crystal	case	theory	remark	core-level O 1s binding-energy shift (relative to O bonded to H and S in gaseous MeSO3H, after adding the adsorbate-free surface's work function) [eV]
clean (110) surface of tungsten	O atom (in OH; bonded to H, and to 2 W of the surface) of reacted MeSO3H (split into CH3O2S (on W) and OH (on W)), coverage 0.88 per nm²	RPBE ΔSCF on r²SCAN+rVV10 geometries	not checked against measurements; other products may be lower	-3.90